Computed values

Formula; Space group; Case; Method; Remark; Result
amorphous InGaZnO_x (In/Ga/Zn molar ratio 3/2/1); -; In atom (bonded to 6 O at 2.08 to 2.53 Å), defect-free, melt-quenched sample 7; r²SCAN with semicore states; "such values missed their lab check, which had only other elements; a learned potential made the glass"; quadrupole coupling C_Q of ¹¹⁵In 250 MHz
aqueous cleavage of the Si-C bond of Si(OH)F2-CH2SiH3 (a cluster model of SiC or SiCO) by OH⁻ with N(CH3)4⁺; -; extra explicit H2O: 3, etchant: 1 mol/L, preassociated, mechanism: associative; ωB97M-V/C-PCM//B3LYP-D4; "this method missed its lab check; the change with temperature is unreliable"; log10 of the Eyring rate per bond in s⁻¹ (80 °C, 1 mol/L of preassociated etchant) -6.3
amorphous In-Ga-Zn oxide (In:Ga:Zn = 2:1:3); -; In atom (bonded to 6 O at 2.06 to 2.63 Å), defect-free, quenched sample 3; LAK on r²SCAN geometries; "such values missed their lab check, which had only other elements; a learned potential made the glass; the sign means little, as η is near 1"; quadrupole coupling C_Q of ¹¹⁵In 321 MHz
germanium; No. 227; Ni on Ge's site at the 90° Shockley partial, Burgers vector 1/6⟨112⟩, line along ⟨110⟩, glide plane (111), core structure: glide set, with the single-period reconstruction, one defect per 16.1 Å of line; r2SCAN; -; "distance from Ni to its nearest atom (at the core, charge -1) 2.27 Å; Löwdin charge of Ni (at the core, charge -1) 0.59 e; Hirshfeld moment of Ni (at the core, charge -1) 0.42 μB; distance of its best site from the core's centre (charge -1) 1.3 Å; excess Voronoi volume of its best site in the clean core (charge -1) -0.6 %"
polar orthorhombic hafnium oxide; No. 29; scandium–tantalum complex (Sc_Hf–Ta_Hf), charge +1, spin 1/2, about C1 symmetry, nucleus: Sc with 7 O at 2.10 to 2.30 Å, part of the defect, 2.15 Å from the atom with the most spin; r²SCAN on HSE06 geometries; "not checked against measurements; the electron may be partly the host's own"; quadrupole coupling eQVzz/h of ⁴⁵Sc -18.7 MHz
uncovered (111) face of In2O3 in its bixbyite form; -; "surface In atom (bonded to 5 O, and to Cl of the adsorbate; 0.9 Å below the adsorbate-free surface's top heavy atom; one of 2 alike) beside reacted TiCl4 (split into Cl3Ti (on In and O) and Cl (on In)), adsorption density 0.56 nm⁻²"; r²SCAN on r²SCAN+rVV10 geometries; other products may be lower; "Bader charge of In (ground state) 1.91 e; Bader charge of In (with the core hole, counting its charge) 2.31 e"
amorphous In-Zn-O with In:Zn = 1:1; -; "O atom (bonded to 2 In and 1 Zn; 1.52 Å from the defect) at interstitial H (charge +1; as a hydroxyl; nearest metals Zn at 2.5 Å, In at 2.6 Å, In at 2.6 Å, In at 2.7 Å and In at 3.1 Å)"; HSE06 on r²SCAN geometries; "such values missed their lab check; a learned potential made the glass; includes a lasting rearrangement of the glass"; quadrupole coupling C_Q of ¹⁷O 3.08 MHz
five-coordinate site of ScF3(100); -; top Sc atom (originally bonded to 5 F) carrying 2 OiPr (the surface has 2 F fewer), 1.62 nm² surface cell; r²SCAN+rVV10; "a state may be metastable; includes a rearrangement of the surface"; "Bader charge of the Sc atom 2.23 e; total Bader charge of the ligands -1.29 e; outward displacement of the Sc atom 0.06 Å; length of the Sc atom's shortest bond to the surface 2.02 Å; number of the Sc atom's remaining bonds to the surface 4"